HSE06 hybrid DFT predicts that Tl-site Pb (Pb_Tl) in PdTl2F6 [#164] (1-in-6 replacement) (remark: doubtful: the result may have an error that comes from the set-up or the analysis) has a mean dopant-site bond length (CN = 12) of 2.869 angstrom.